crystal; space group; case; functional; result; experimental value
GeGaAsTe; P3m1; -; r2SCAN+D3(BJ); "crystallographic density Dx 5.348 g/cm^3; average nearest-neighbor distance 2.492 Å; unit cell dimension a 3.931 Å; cell length c 8.002 Å; mean Te-site bond distance (CN = 3) 2.617 Å"; -
CHf3N4Ti2; P-6m2; -; GGA-PBEsol; "crystallographic density Dx 10.46 g/cm^3; average nearest-neighbor distance 2.229 Å; unit cell dimension a 3.027 Å; cell length c 13.98 Å; mean Hf-site bond distance (CN = 6) 2.258 Å"; -
MgPSb3Si2Zn; P1; -; HSE; "crystallographic density Dx 4.279 g/cm^3; average nearest-neighbor distance 2.440 Å; unit cell dimension a 5.994 Å; lattice parameter b 6.092 Å; cell length c 7.113 Å; mean P–neighbor distance (4 nearest neighbors) 2.381 Å"; -
Al3Pd4; Immm; -; r²SCAN; "crystallographic density Dx 8.227 g/cm^3; average nearest-neighbor distance 2.584 Å; unit cell dimension a 2.911 Å; lattice parameter b 3.588 Å; cell length c 19.58 Å; mean Pd–neighbor distance (12 nearest neighbors) 2.774 Å"; -
Sn3As2P; C2/m; -; r2SCAN+rVV10; "crystallographic density Dx 5.473 g/cm^3; average nearest-neighbor distance 2.598 Å; unit cell dimension a 16.36 Å; lattice parameter b 4.027 Å; cell length c 10.00 Å; angle β between the conventional lattice vectors a and c 98.61 °"; -
TlGaF4; P4/mmm; -; HSE; "crystallographic density Dx 6.112 g/cm^3; cell length c 6.449 Å; mean Tl-site bond distance (CN = 8) 3.044 Å"; -
AlCu2Nb3; P4/mmm; -; r²SCAN; "crystallographic density Dx 7.775 g/cm^3; average nearest-neighbor distance 2.755 Å; unit cell dimension a 2.781 Å; cell length c 11.95 Å; mean Nb-site bond distance (CN = 12) 2.793 Å"; -
Cd5HgSe4Te2; P3m1; -; r²SCAN; "crystallographic density Dx 5.945 g/cm^3; average nearest-neighbor distance 2.701 Å; unit cell dimension a 4.445 Å; cell length c 21.77 Å; mean Hg-site bond distance (CN = 4) 2.697 Å"; -
half-Heusler IrNbSn; -; (001) biaxial strain, ε = -0.8%; r²SCAN; "crystallographic density Dx 11.32 g/cm^3; average nearest-neighbor distance 2.679 Å; shortest center-to-vertex distance in the Nb coordination polyhedron 2.679 Å; maximum first-shell bond length around niobium 2.679 Å; strain along the (001) plane normal 0.799 %"; -
copper(I) tetracyanoborate (CuBC4N4); P-43m; (001) biaxial strain, ε = -2.4%; r²SCAN; "crystallographic density Dx 1.913 g/cm^3; average nearest-neighbor distance 1.272 Å; shortest center-to-vertex distance in the C coordination polyhedron 1.152 Å; maximum first-shell bond length around carbon 1.152 Å; strain along the (001) plane normal 4.115 %"; unstrained CuBC4N4 (P-43m): density 1.849 g/cm³ (from X-ray cell)
BrCd3I2P; Pm; -; GGA-PBEsol; "crystallographic density Dx 4.862 g/cm^3; average nearest-neighbor distance 2.616 Å; unit cell dimension a 7.133 Å; lattice parameter b 4.386 Å; cell length c 7.668 Å; angle β between the conventional lattice vectors a and c 91.78 °"; -
BiO8V2Y; I-4m2; -; r²SCAN; "crystallographic density Dx 5.271 g/cm^3; average nearest-neighbor distance 1.821 Å; unit cell dimension a 7.223 Å; cell length c 6.374 Å; mean Y–neighbor distance (8 nearest neighbors) 2.386 Å; mean Bi–neighbor distance (8 nearest neighbors) 2.432 Å"; -
Nb6TiV; P4/mmm; -; r²SCAN; "crystallographic density Dx 7.860 g/cm^3; average nearest-neighbor distance 2.808 Å; unit cell dimension a 4.597 Å; cell length c 6.561 Å; mean Nb-site bond distance (CN = 8) 2.824 Å"; -
AsCd2O6Y; R3; -; r²SCAN; "crystallographic density Dx 6.653 g/cm^3; average nearest-neighbor distance 1.957 Å; unit cell dimension a 5.476 Å; cell length c 13.97 Å; mean As-site bond distance (CN = 6) 1.849 Å"; -
IrSi2; Fm-3m; -; r²SCAN; "crystallographic density Dx 9.021 g/cm^3; average nearest-neighbor distance 2.458 Å; unit cell dimension a 5.676 Å; mean Ir-site bond distance (CN = 8) 2.458 Å"; -
Na2BrCl; P4/mmm; -; r²SCAN; "crystallographic density Dx 2.777 g/cm^3; average nearest-neighbor distance 2.887 Å; mean Br–neighbor distance (6 nearest neighbors) 2.889 Å; mean Cl–neighbor distance (6 nearest neighbors) 2.889 Å"; -
Ni3PdSi2; P4mm; -; r²SCAN; "crystallographic density Dx 7.841 g/cm^3; average nearest-neighbor distance 2.281 Å; unit cell dimension a 3.474 Å; cell length c 5.944 Å; mean Pd-site bond distance (CN = 13) 2.730 Å"; -
AlB3W8; P422; -; r²SCAN; "crystallographic density Dx 16.31 g/cm^3; average nearest-neighbor distance 2.367 Å; unit cell dimension a 5.715 Å; cell length c 4.769 Å; mean B–neighbor distance (10 nearest neighbors) 2.409 Å; mean Al–neighbor distance (10 nearest neighbors) 2.495 Å"; -
CuSnSr; P6_3/mmc; -; r²SCAN; "crystallographic density Dx 5.483 g/cm^3; average nearest-neighbor distance 2.875 Å; unit cell dimension a 4.428 Å; cell length c 9.625 Å; mean Sn-site bond distance (CN = 3) 2.557 Å"; -
GeSi7; R3; -; r²SCAN; "crystallographic density Dx 3.002 g/cm^3; average nearest-neighbor distance 2.330 Å; unit cell dimension a 9.448 Å; cell length c 5.779 Å; mean Ge-site bond distance (CN = 5) 2.618 Å"; -
CdSSe5Zn5; Pm; -; r²SCAN; "crystallographic density Dx 5.189 g/cm^3; average nearest-neighbor distance 2.432 Å; unit cell dimension a 6.991 Å; lattice parameter b 4.016 Å; cell length c 9.872 Å; angle β between the conventional lattice vectors a and c 90.05 °"; -
Ag2SbS3; Imm2; -; GGA-PBEsol; "crystallographic density Dx 5.245 g/cm^3; average nearest-neighbor distance 2.469 Å; unit cell dimension a 4.666 Å; lattice parameter b 11.90 Å; cell length c 4.946 Å; mean Sb-site bond distance (CN = 4) 2.468 Å"; -
Ag2MgO4Si; I-42m; -; r²SCAN; "crystallographic density Dx 5.356 g/cm^3; average nearest-neighbor distance 1.860 Å; unit cell dimension a 4.371 Å; cell length c 10.78 Å; mean Mg-site bond distance (CN = 4) 1.967 Å"; -
delta1-molybdenum mononitride; -; -; r²SCAN; "crystallographic density Dx 9.026 g/cm^3; average nearest-neighbor distance 2.182 Å; unit cell dimension a 2.865 Å; cell length c 2.845 Å; mean N-site bond distance (CN = 6) 2.182 Å"; "a = 2.86, c = 2.804 Å (WC type); MoN (hexagonal): density 9.2 g/cm³ (298 K)"
ordered Sn0.75Si0.25O2; Immm; -; r²SCAN; "crystallographic density Dx 6.462 g/cm^3; average nearest-neighbor distance 1.899 Å; unit cell dimension a 6.139 Å; lattice parameter b 6.540 Å; cell length c 6.557 Å; mean Si-site bond distance (CN = 6) 1.840 Å"; -
Ga3AlSbAs3; Pm; -; r²SCAN; "crystallographic density Dx 4.991 g/cm^3; average nearest-neighbor distance 2.477 Å; unit cell dimension a 6.724 Å; lattice parameter b 4.081 Å; cell length c 7.065 Å; angle β between the conventional lattice vectors a and c 90.01 °"; -
Ca2HgSSe2; Cmc2_1; -; r²SCAN; "crystallographic density Dx 4.390 g/cm^3; average nearest-neighbor distance 2.653 Å; unit cell dimension a 14.45 Å; lattice parameter b 8.244 Å; cell length c 5.979 Å; mean Ca-site bond distance (CN = 4) 2.870 Å"; -
Hf2Mg3Pd6Zr; Immm; -; r²SCAN; "crystallographic density Dx 9.393 g/cm^3; average nearest-neighbor distance 2.798 Å; unit cell dimension a 4.580 Å; lattice parameter b 6.500 Å; cell length c 13.77 Å; mean Hf-site bond distance (CN = 8) 2.800 Å"; -
AgPt4; R-3m; -; GGA-PBEsol; "crystallographic density Dx 19.32 g/cm^3; average nearest-neighbor distance 2.756 Å; unit cell dimension a 2.756 Å; cell length c 34.81 Å; mean Pt-site bond distance (CN = 12) 2.781 Å"; -
MgLa2HfO6; R-3; -; r²SCAN; "crystallographic density Dx 7.326 g/cm^3; average nearest-neighbor distance 2.131 Å; unit cell dimension a 5.732 Å; cell length c 13.78 Å; mean Hf-site bond distance (CN = 6) 2.069 Å"; -
La3Mg2Sn; Cmmm; -; r²SCAN; "crystallographic density Dx 5.183 g/cm^3; average nearest-neighbor distance 3.398 Å; unit cell dimension a 5.355 Å; lattice parameter b 16.18 Å; cell length c 4.319 Å; mean Sn-site bond distance (CN = 8) 3.408 Å"; -
Al2N3Sc; Immm; -; r²SCAN; "crystallographic density Dx 4.149 g/cm^3; average nearest-neighbor distance 2.040 Å; unit cell dimension a 2.955 Å; lattice parameter b 4.300 Å; cell length c 8.878 Å; mean Al-site bond distance (CN = 6) 2.084 Å"; -